{"formula": "PH adsorbed on Ru(0001)", "xc": "rev-vdW-DF2", "remark": "this method missed its lab check", "formation energy (against PH3(g) and H2(g)) [eV]": -2.28}
{"formula": "F_i in amorphous InGaZnO4 generated with a cooling rate of 270 K/ps", "case": "mean over 3 sites with 1 In + 1 Ga around the defect's anion, Fermi level at the conduction band minimum, against ½F2", "xc": "DFT-HSE06", "remark": "a learned potential made the glass; not checked against measurements", "formation energy (charge -1) [eV]": -3.10}
{"formula": "atomic P adsorbed on Si-terminated C54-TiSi2(111)", "xc": "optB88-vdW//rev-vdW-DF2", "remark": "the same calculation in rev-vdW-DF2 missed its lab check", "formation energy (against PH3(g) and H2(g)) [eV]": -0.76}
{"formula": "interstitial O in amorphous In-Ga-Zn oxide (In:Ga:Zn = 5:1:6)", "case": "at a site where it rests at charge 0 as a peroxide ion, with O bonded to Zn at 2.04 Å, In at 2.22 Å, and O bonded to In at 2.36 Å, In at 2.44 Å, In at 2.47 Å, Fermi level at the conduction band minimum, against ½O2", "xc": "HISS", "remark": "a learned potential made the glass; not checked against measurements, and a related check on crystals missed; a single hole may be bound too weakly; one site in one model; includes a lasting rearrangement of the glass", "formation energy (charge -1) [eV]": 0.05}
{"formula": "CH3CH2CH2C adsorbed on Mo(110)", "xc": "optB88-vdW//rev-vdW-DF2", "remark": "the same calculation in rev-vdW-DF2 missed its lab check", "formation energy (against CH4(g) and H2(g)) [eV]": 1.77}
{"formula": "OOH* on Rh(111)", "xc": "rev-vdW-DF2", "remark": "this method missed its lab check; a bond is so stretched that an adsorbate may be little more than its pieces; some starts fell apart, so it may be short-lived", "formation energy (against H2O(g) and H2(g)) [eV]": 3.07}
{"formula": "N-for-O substitution in amorphous In-Ga oxide with 1 In to every 2 Ga", "case": "O position with first-shell Ga at 1.84, 1.88 Å and In at 2.17 Å in the undefected host, E_F at the CB minimum, (1/2)N2 and (1/2)O2 as energy references", "xc": "DD-PBE0", "remark": "a learned potential made the glass; not checked against measurements, and a related check on crystals missed; a single hole may be bound too weakly; one site in one model", "formation energy (charge 0) [eV]": 4.74}